Simulation summary

Formula	Space group	Case	Functional	Result
indium aluminum nitride InAl5N6	P31m, trigonal	-	PBE	static k value 9.5
Ba2ZrTiO6	P4/mmm	+1.2% uniaxial strain along [110]	HSE06	calculated E_g (direct) 3.320 eV